| Compound | Space group | System | Theory | Remark | Voigt–Reuss–Hill shear modulus [GPa] | Elastic stiffness constant C<sub>44</sub> [GPa] |
|---|---|---|---|---|---|---|
| RbCdBiBr6 | P312 | on the lattice of CsCdBiBr6 | WC | doubtful: it relaxed to a cell whose proportions differ from the given one's by over 8% | 4.53 | 4.48 |